Calculations on the point defect Ir(Hf) in monoclinic hafnium dioxide [P21/c] (net spin 0 μB at charge -1 and 1 μB at charge -2) with DFT (r2SCAN) (remark: a lower electronic state was found; one charge is never the lowest (negative U); the host also self-traps holes; such energies were too low in their lab check) yield a vertical emission energy if radiative (hole capture at charge -2) of 0.76 eV.